Computed values

Task: estimate the PBEsol ΔSCF on HSE06 geometries result for a Hf atom (bonded to 7 O at 1.99 to 2.38 Å; 1.9 Å from the defect's centre; 5.1 Å into the amorphous HfO2 from the SiO2/HfO2 interface nearest the channel's lower face) at an O vacancy (charge +2; 4.8 Å into the amorphous HfO2 from the SiO2/HfO2 interface nearest the channel's upper face) in a stack of HfO2/SiO2 on Si(110) (remark: atoms' shifts narrowly missed their lab check; one small model of the interface; includes a wider rearrangement of the stack; a final state kept from drawing electrons into an empty level; the frozen core made Hf's shifts 21% too large in test molecules).
Answer: core-level Hf 4f binding-energy shift (relative to the mean line inside the amorphous HfO2 without the defect) 0.51 eV, initial-state part of the Hf 4f shift (relative to the mean line inside the amorphous HfO2 without the defect) 0.67 eV and final-state (screening) part of the Hf 4f shift (relative to the mean line inside the amorphous HfO2 without the defect) -0.16 eV

Q: What does r2SCAN ΔSCF give for Br substituting for O in monoclinic HfO₂ (charge -1, on the O site with 3 Hf at 2.04 to 2.14 Å, atom: Hf with 6 O at 2.12 to 2.32 Å and 1 Br at 2.49 Å, 2.5 Å from the defect) (remark: such values missed their lab check, which had only other elements; the frozen core may make Hf's shifts 10 to 20% too large)?
A: The core-level Hf 4f binding-energy shift (relative to the perfect crystal) is -2.14 eV, the initial-state part of the Hf 4f shift (relative to the perfect crystal) is -1.09 eV and the final-state (screening) part of the Hf 4f shift (relative to the perfect crystal) is -1.05 eV.

Q: What does HSE06 ΔSCF on r2SCAN geometries give for Al substituting for Si next to F substituting for O in HfSiO₄ in I4₁/amd, No. 141 (charge 0, atom: Hf with 7 O at 2.05 to 2.28 Å and 1 F at 2.18 Å, 2.2 Å from the defect) (remark: such values missed their lab check, which had only other elements; the frozen core may make Hf's shifts 10 to 20% too large)?
A: The core-level Hf 4f binding-energy shift (relative to the perfect crystal) is 0.29 eV.

Q: What does r2SCAN ΔSCF on HSE06 geometries give for a Hf atom (bonded to 6 O at 2.02 to 2.23 Å; 5.7 Å from the defect's centre; 4.8 Å into the amorphous Hf0.5Zr0.5O2 from the SiO2/Hf0.5Zr0.5O2 interface nearest the channel's upper face) at interstitial H (charge +1; 1.4 Å into the amorphous Hf0.5Zr0.5O2 from the SiO2/Hf0.5Zr0.5O2 interface nearest the channel's lower face) in a stack of (001) silicon with Hf₀.₅Zr₀.₅O₂ over an interlayer of SiO₂ (remark: atoms' shifts narrowly missed their lab check; one small model of the interface; a final state kept from drawing electrons into an empty level; the frozen core made Hf's shifts 21% too large in test molecules)?
A: The core-level Hf 4f binding-energy shift (relative to the mean line inside the amorphous Hf0.5Zr0.5O2 without the defect) is 0.21 eV.

Task: estimate the PBEsol ΔSCF on r2SCAN geometries result for La substituting for Hf next to an O vacancy defect in ordered Hf₀.₅Zr₀.₅O₂ in Pc, No. 7 (polar orthorhombic phase, Hf and Zr in alternate (001) planes, charge -1, on the O site with 2 Hf at 2.04 to 2.13 Å and 1 Zr at 2.17 Å, atom: Hf with 6 O at 2.03 to 2.24 Å, 2.2 Å from the defect) (remark: such values missed their lab check, which had only other elements; the frozen core may make Hf's shifts 10 to 20% too large).
Answer: core-level Hf 4f binding-energy shift (relative to the perfect crystal) -0.68 eV

Task: estimate the r2SCAN ΔSCF on HSE06 geometries result for a Hf atom (bonded to 6 O at 1.98 to 2.41 Å and 2 F at 2.09 to 2.35 Å; bonded to the added F; 1.4 Å into the orthorhombic Hf0.5Zr0.5O2 from the interface) at an O vacancy with added 2 F (charge +2; 0.3 Å into the orthorhombic Hf0.5Zr0.5O2 from the interface) in a stack of o-Hf₀.₅Zr₀.₅O₂(100) on a-SiO₂ (remark: atoms' shifts narrowly missed their lab check; one small model of the interface; the alloy is an ordered stand-in; the defect has rebonded away from its first site; the frozen core made Hf's shifts 21% too large in test molecules).
Answer: core-level Hf 4f binding-energy shift (relative to the same atom without the defect) 1.42 eV

Task: estimate the PBEsol ΔSCF on r2SCAN geometries result for a Hf atom (bonded to 7 O at 1.98 to 2.31 Å; bonded to the added O; 2.7 Å into the monoclinic HfO2(010) from the electrode's outer plane) at interstitial O (1.5 Å outside the electrode's outer plane) in a stack of Mo(110)/m-HfO₂(010)/Mo(110) stack with 5.6 extra O atoms per nm² (remark: atoms' shifts narrowly missed their lab check; one small model of the interface; a final state screened by an electron from the metal, up to 1 eV under the poorly screened one; the shift's zero is unsure by a few tenths of an eV; the frozen core made Hf's shifts 21% too large in test molecules).
Answer: core-level Hf 4f binding-energy shift (relative to the mean line 3 to 5.5 Å from the metal in the monoclinic HfO2(010) without the defect) -0.65 eV, initial-state part of the Hf 4f shift (relative to the mean line 3 to 5.5 Å from the metal in the monoclinic HfO2(010) without the defect) -0.38 eV and final-state (screening) part of the Hf 4f shift (relative to the mean line 3 to 5.5 Å from the metal in the monoclinic HfO2(010) without the defect) -0.27 eV

Task: estimate the PBEsol ΔSCF on HSE06 geometries result for a Hf atom (bonded to 1 H at 1.91 Å and 6 O at 2.04 to 2.19 Å; bonded to the added H; 3.3 Å into the amorphous HfO2 from the interface) at interstitial H (charge -1; 3.5 Å into the amorphous HfO2 from the interface) in a stack of amorphous HfO2 on amorphous Al2O3 (remark: atoms' shifts narrowly missed their lab check; one small model of the interface; includes a wider rearrangement of the stack; the frozen core made Hf's shifts 21% too large in test molecules).
Answer: core-level Hf 4f binding-energy shift (relative to the same atom without the defect) -0.49 eV, initial-state part of the Hf 4f shift (relative to the same atom without the defect) -0.41 eV and final-state (screening) part of the Hf 4f shift (relative to the same atom without the defect) -0.08 eV

Q: What does r2SCAN ΔSCF on HSE06 geometries give for a Hf atom (bonded to 5 O at 1.99 to 2.18 Å and 1 Zn at 3.06 Å; 2.0 Å from the defect's centre; at the interface) at an O vacancy (charge 0; 0.1 Å into the amorphous HfO2 from the interface) in a stack of a-HfO₂ on a-In₃GaZn₂O₈ (remark: atoms' shifts narrowly missed their lab check; one small model of the interface; the frozen core made Hf's shifts 21% too large in test molecules)?
A: The core-level Hf 4f binding-energy shift (relative to the mean line inside the amorphous HfO2 without the defect) is -0.36 eV.

Task: estimate the HSE06 ΔSCF result for a Hf atom (bonded to 6 O at 1.98 to 2.35 Å; 3.7 Å into the amorphous HfO2 from the SiO2/HfO2 interface nearest the channel's lower face) in a stack of HfO₂/SiO₂ on s-Si₀.₇₅Ge₀.₂₅(001) (pseudomorphic to Si) (remark: atoms' shifts narrowly missed their lab check; one small model of the interface; the alloy is an ordered stand-in; a final state kept from drawing electrons into an empty level; the frozen core made Hf's shifts 21% too large in test molecules).
Answer: core-level Hf 4f binding-energy shift (relative to the mean line inside the amorphous HfO2) -0.23 eV

Task: estimate the PBEsol ΔSCF on r2SCAN geometries result for a Hf atom (bonded to 6 O at 2.05 to 2.42 Å and 1 N at 2.10 Å; bonded to the added N; 3.0 Å into the amorphous HfO2 from the electrode's outer plane) at N on O's site (1.3 Å outside the electrode's outer plane) in a stack of amorphous HfO₂ capacitor with W(110) electrodes and 6.2 excess O atoms per nm² (remark: atoms' shifts narrowly missed their lab check; one small model of the interface; the stack has a lower, rebuilt form; without the defect, a final state screened by an electron from the metal, up to 1 eV under the poorly screened one; a final state screened by an electron from the metal, up to 1 eV under the poorly screened one; the frozen core made Hf's shifts 21% too large in test molecules).
Answer: core-level Hf 4f binding-energy shift (relative to the same atom without the defect) -0.29 eV, initial-state part of the Hf 4f shift (relative to the same atom without the defect) -0.13 eV and final-state (screening) part of the Hf 4f shift (relative to the same atom without the defect) -0.16 eV

Task: estimate the PBEsol ΔSCF on HSE06+D3(BJ) geometries result for a Hf atom (bonded to 6 O at 1.93 to 2.41 Å; 2.5 Å from the defect's centre; 6.1 Å into the amorphous HfO2 from the interface) at an O vacancy (charge +2; 4.2 Å into the amorphous HfO2 from the interface) in a stack of a-HfO₂/1L-WS₂ heterostructure (remark: atoms' shifts narrowly missed their lab check; one small model of the interface; the frozen core made Hf's shifts 21% too large in test molecules).
Answer: core-level Hf 4f binding-energy shift (relative to the same atom without the defect) 0.68 eV, initial-state part of the Hf 4f shift (relative to the same atom without the defect) 0.73 eV and final-state (screening) part of the Hf 4f shift (relative to the same atom without the defect) -0.05 eV

Task: estimate the LAK ΔSCF on r2SCAN geometries result for a Hf atom (bonded to 6 O at 2.05 to 2.40 Å and 1 N at 2.09 Å; 2.1 Å from the defect's centre; 2.8 Å into the orthorhombic Hf0.5Zr0.5O2 from the electrode's outer plane that the polarization points towards) at an O vacancy (1.5 Å outside the electrode's outer plane that the polarization points towards) in a stack of orthorhombic Hf₀.₅Zr₀.₅O₂ slab between the (111) surfaces of two TiN electrodes, with a further 5.6 O atoms per square nanometre (remark: atoms' shifts narrowly missed their lab check; one small model of the interface; the oxide has a head-to-head domain wall; includes a wider rearrangement of the stack; atoms move off their sites; without the defect, a final state screened by an electron from the metal, up to 1 eV under the poorly screened one; a final state screened by an electron from the metal, up to 1 eV under the poorly screened one; the frozen core made Hf's shifts 21% too large in test molecules).
Answer: core-level Hf 4f binding-energy shift (relative to the same atom without the defect) -0.52 eV

Q: What does HSE06 ΔSCF on r2SCAN geometries give for Hf on Al's site next to Mg on Al's site in rhombohedral LaAlO3 in R-3c (charge 0, atom: Hf with 6 O at 1.98 to 2.03 Å, part of the defect) (remark: such values missed their lab check, which had only other elements; the frozen core may make Hf's shifts 10 to 20% too large)?
A: The core-level Hf 4f binding-energy shift (relative to Hf on Al's site at charge +1) is -0.23 eV.

Q: What does r2SCAN ΔSCF give for Hf substituting for Ge next to an O vacancy defect in alpha-quartz GeO₂ (charge +2, atom: Hf with 6 O at 1.89 to 2.65 Å, part of the defect) (remark: such values missed their lab check, which had only other elements; the frozen core may make Hf's shifts 10 to 20% too large)?
A: The core-level Hf 4f binding-energy shift (relative to Hf on Ge's site at charge 0) is 1.42 eV, the initial-state part of the Hf 4f shift (relative to Hf on Ge's site at charge 0) is 1.47 eV and the final-state (screening) part of the Hf 4f shift (relative to Hf on Ge's site at charge 0) is -0.05 eV.

Task: estimate the r2SCAN ΔSCF on HSE06+D3(BJ) geometries result for a Hf atom (bonded to 6 O at 1.97 to 2.48 Å; 4.8 Å from the defect's centre; 3.5 Å into the amorphous HfO2 from the interface) at an O vacancy with added H (charge +3; 0.9 Å into the amorphous HfO2 from the interface) in a stack of amorphous HfO2 on monolayer WSe2 (remark: atoms' shifts narrowly missed their lab check; one small model of the interface; includes a wider rearrangement of the stack; an unsure alignment; atoms move off their sites; the passivant doesn't stay bonded at the defect; the frozen core made Hf's shifts 21% too large in test molecules).
Answer: core-level Hf 4f binding-energy shift (relative to the mean line inside the amorphous HfO2 without the defect) 0.44 eV

Task: estimate the PBEsol ΔSCF on HSE06 geometries result for a Hf atom (bonded to 5 O at 1.96 to 2.17 Å and 1 Si at 3.08 Å; 1.9 Å from the defect's centre; 2.1 Å into the amorphous HfO2 from the interface) at an O vacancy (charge 0; 1.0 Å into the amorphous HfO2 from the interface) in a stack of Si(001) with an overlayer of HfO₂ (remark: atoms' shifts narrowly missed their lab check; one small model of the interface; a final state kept from drawing electrons into an empty level; the frozen core made Hf's shifts 21% too large in test molecules).
Answer: core-level Hf 4f binding-energy shift (relative to the mean line inside the amorphous HfO2 without the defect) -0.09 eV, initial-state part of the Hf 4f shift (relative to the mean line inside the amorphous HfO2 without the defect) 0.25 eV and final-state (screening) part of the Hf 4f shift (relative to the mean line inside the amorphous HfO2 without the defect) -0.34 eV

Task: estimate the r2SCAN ΔSCF result for Ga substituting for Zr next to Hf substituting for Zr in monoclinic ZrO₂ in P2₁/c, No. 14 (charge -1, atom: Hf with 7 O at 2.04 to 2.25 Å, part of the defect) (remark: such values missed their lab check, which had only other elements; the frozen core may make Hf's shifts 10 to 20% too large).
Answer: core-level Hf 4f binding-energy shift (relative to Hf on Zr's site at charge 0) -0.26 eV, initial-state part of the Hf 4f shift (relative to Hf on Zr's site at charge 0) -0.26 eV and final-state (screening) part of the Hf 4f shift (relative to Hf on Zr's site at charge 0) 0.00 eV

Q: What does PBEsol ΔSCF on HSE06 geometries give for a Hf atom (bonded to 5 O at 1.99 to 2.16 Å; 2.4 Å from the defect's centre; 0.4 Å into the amorphous HfO2 from the interface) at an O vacancy (charge +2; 0.6 Å into the amorphous InGaZn4O7 from the interface) in a stack of a-HfO₂ on a-InGaZn₄O₇ (remark: atoms' shifts narrowly missed their lab check; one small model of the interface; includes a wider rearrangement of the stack; the frozen core made Hf's shifts 21% too large in test molecules)?
A: The core-level Hf 4f binding-energy shift (relative to the same atom without the defect) is 0.37 eV, the initial-state part of the Hf 4f shift (relative to the same atom without the defect) is 0.37 eV and the final-state (screening) part of the Hf 4f shift (relative to the same atom without the defect) is 0.00 eV.